Simulation summary

formula & system & theory & remark & isotropic ²⁷Al hyperfine coupling a [MHz] & axial ²⁷Al hyperfine coupling b (A∥ = a + 2b) [MHz] \\
\hline
w-aluminum nitride & Al-site B adjacent to a native N interstitial ($\mathrm{B_{Al}}$–$\mathrm{N_{i}}$), charge +1, spin 1, about Cs symmetry, nucleus: Al with 4 N at 1.87 to 1.90 Å, 4.2 Å from the atom with the most spin, mean of 2 alike & DD-PBE0 on HSE06 geometries & the ground state is unsure; the isotropic part lacks core polarization & 6.94 & 0.88 \\